alpha-Al2O3 (space group R-3c), N on O's site, charge 0, spin 1/2, about C2 symmetry, nucleus: Al with 5 O at 1.84 to 2.02 Å and 1 N at 2.02 Å, 2.02 Å from the atom with the most spin, mean of 2 alike
functional: PBEsol on HSE06 geometries
remark: the isotropic part lacks core polarization
isotropic ²⁷Al HFCC: 6.52 MHz
²⁷Al dipolar hyperfine coupling b (A∥ = a_iso + 2b): 3.43 MHz

aluminium nitride, substitutional silicon impurity at the nitrogen site (Si_N), charge 0, spin 1/2, about C1 symmetry, nucleus: Al with 4 N at 1.87 to 1.90 Å, 4.84 Å from the atom with the most spin, mean of 2 alike
functional: r2SCAN on HSE06 geometries
remark: rough, as it's sensitive to the k-mesh; the isotropic part lacks core polarization
isotropic ²⁷Al HFCC: 7.48 MHz
²⁷Al dipolar hyperfine coupling b (A∥ = a_iso + 2b): 1.79 MHz